amorphous oxide with a metal composition of In:Ga:Zn = 2:1:1, O atom (bonded to 3 In and 1 Zn at 1.98 to 2.28 Å), non-defective cell, melt-quench realization 8; HSE06 on r2SCAN geometries (remark: such values missed their lab check; a learned potential made the glass); quadrupole coupling C_Q of ¹⁷O 1.78 MHz